Simulation summary

Crystal & Case & Method & Remark & Result \\
\hline
AlN (wurtzite), Zn content 12.5% and Mo content 4.17% of cation sites & zero external stress, random alloy modelled by one Al$_{40}$Zn$_{6}$Mo$_{2}$N$_{48}$ SQS, no domain walls & DFT (LDA) & not checked against measurements; the gap is narrow, which makes responses unsure & stiffness coefficient C11 355 GPa; stiffness coefficient C12 142 GPa; stiffness coefficient C13 115 GPa; stiffness coefficient C33 312 GPa; stiffness coefficient C44 98 GPa \\
GaN (wurtzite), Ca content 25% and Ti content 25% of cation sites & zero external stress, random alloy modelled by one Ga$_{24}$Ca$_{12}$Ti$_{12}$N$_{48}$ SQS, no domain walls & DFT (LDA) & not checked against measurements & stiffness coefficient C11 232 GPa; stiffness coefficient C12 130 GPa; stiffness coefficient C13 117 GPa; stiffness coefficient C33 189 GPa; stiffness coefficient C44 63 GPa \\
polar orthorhombic Hf$_{0.5}$Zr$_{0.5}$O$_{2}$ (space group 29) with cation-site Al at 6.25% and compensating O vacancies on 1.56% of the O sublattice & one Hf$_{15}$Zr$_{15}$Al$_{2}$O$_{63}$ quasi-random supercell as a single-domain (001) film, equibiaxial strain of -1%, Voigt axes set with 1 on the long axis and 3 on the polarization vector counted from the fluorite structure & r²SCAN+rVV10 & not checked against measurements & stiffness coefficient C11 370 GPa; stiffness coefficient C22 403 GPa; stiffness coefficient C33 413 GPa; stiffness coefficient C23 142 GPa; stiffness coefficient C13 109 GPa; stiffness coefficient C12 158 GPa \\
polar orthorhombic Hf$_{0.5}$Zr$_{0.5}$O$_{2}$ (space group 29) with cation-site La at 6.25% and compensating O vacancies on 1.56% of the O sublattice & one Hf$_{15}$Zr$_{15}$La$_{2}$O$_{63}$ quasi-random supercell as a single-domain (111) film, equibiaxial strain of -3%, Voigt axes set with 1 on the long axis and 3 on the polarization vector counted from the fluorite structure & DFT-PBEsol & not checked against measurements & stiffness coefficient C11 383 GPa; stiffness coefficient C22 375 GPa; stiffness coefficient C33 378 GPa; stiffness coefficient C23 136 GPa; stiffness coefficient C13 143 GPa; stiffness coefficient C12 167 GPa \\
Pca21-phase Hf$_{0.5}$Zr$_{0.5}$O$_{2}$ doped with 6.25% Y and 6.25% Sc (cation-site basis) and containing 3.12% compensating O vacancies (O-site basis) & mechanically free, single Hf$_{14}$Zr$_{14}$Y$_{2}$Sc$_{2}$O$_{62}$ SQS, monodomain, long axis as 1, polarization as 3, sign of P taken from the fluorite reference & DFT-PBEsol & not checked against measurements; the polar phase is strongly distorted & stiffness coefficient C11 259 GPa; stiffness coefficient C22 403 GPa; stiffness coefficient C33 398 GPa; stiffness coefficient C23 133 GPa; stiffness coefficient C13 87 GPa; stiffness coefficient C12 120 GPa \\
Pca21-phase HfO$_{2}$ doped with 3.12% La and 3.12% Al (cation-site basis) and containing 1.56% compensating O vacancies (O-site basis) & mechanically free, single Hf$_{30}$LaAlO$_{63}$ SQS, monodomain, long axis as 1, polarization as 3, sign of P taken from the fluorite reference & r²SCAN+rVV10 & not checked against measurements & stiffness coefficient C11 377 GPa; stiffness coefficient C22 368 GPa; stiffness coefficient C33 362 GPa; stiffness coefficient C23 114 GPa; stiffness coefficient C13 104 GPa; stiffness coefficient C12 141 GPa \\
AlN (wurtzite), Zn content 25% and V content 12.5% of cation sites & zero external stress, random alloy modelled by one Al$_{30}$Zn$_{12}$V$_{6}$N$_{48}$ SQS, no domain walls & DFT-HSE06 & not checked against measurements & stiffness coefficient C11 327 GPa; stiffness coefficient C12 131 GPa; stiffness coefficient C13 110 GPa; stiffness coefficient C33 301 GPa; stiffness coefficient C44 90 GPa \\
wurtzite AlN with Yb on 33.3% of the cation sites & stress-free, one quasi-random Al32Yb16N48 cell, single domain & r²SCAN+rVV10 & not checked against measurements & stiffness coefficient C11 276 GPa; stiffness coefficient C12 139 GPa; stiffness coefficient C13 127 GPa; stiffness coefficient C33 227 GPa; stiffness coefficient C44 86 GPa \\
wurtzite Al$_{0.67}$Sc$_{0.33}$N doped with 16.7% Y on the cation sites & single-domain (0001) epitaxial film, +3% biaxial strain, alloy modeled by one Al$_{24}$Sc$_{16}$Y$_{8}$N$_{48}$ SQS & DFT (LDA) & not checked against measurements & stiffness coefficient C11 241 GPa; stiffness coefficient C12 150 GPa; stiffness coefficient C13 129 GPa; stiffness coefficient C33 132 GPa; stiffness coefficient C44 121 GPa \\
wurtzite ZnO with Mg on 50% of the cation sites & (0001) film at +1% biaxial strain, one quasi-random Zn24Mg24O48 cell, single domain & DFT-r2SCAN & not checked against measurements & stiffness coefficient C11 201 GPa; stiffness coefficient C12 111 GPa; stiffness coefficient C13 102 GPa; stiffness coefficient C33 158 GPa; stiffness coefficient C44 51 GPa \\
Al$_{0.67}$Sc$_{0.33}$N (wurtzite), Zn content 8.33% and Ti content 8.33% of cation sites & zero external stress, random alloy modelled by one Al$_{24}$Sc$_{16}$Ti$_{4}$Zn$_{4}$N$_{48}$ SQS, no domain walls & r²SCAN+rVV10 & not checked against measurements & stiffness coefficient C11 291 GPa; stiffness coefficient C12 154 GPa; stiffness coefficient C13 136 GPa; stiffness coefficient C33 167 GPa; stiffness coefficient C44 97 GPa \\
wurtzite GaN & (0001) film at -3% biaxial strain, single domain & DFT (LDA) & not checked against measurements & stiffness coefficient C11 417 GPa; stiffness coefficient C12 186 GPa; stiffness coefficient C13 117 GPa; stiffness coefficient C33 480 GPa; stiffness coefficient C44 90 GPa \\